formula & symmetry & functional & calculated Kane energy of the transition across the least direct gap [eV] \\
\hline
Hg7Sb2OF14 & No. 1 & r2SCAN & 1.43 \\